DFT results

When a defect pair of a Mn atom occupying a Ga lattice site and a Sc atom occupying a Ga lattice site (Mn_Ga–Sc_Ga) in wurtzite gallium mononitride (charge state +2, S = 1, approximately Cs symmetry) is calculated with PBEsol on HSE06 geometries, the net spin on all the Ga atoms is 0.12 electrons, the net spin on all the Mn atoms is 1.74 electrons, the net spin on all the N atoms is 0.12 electrons and the net spin on all the Sc atoms is 0.02 electrons.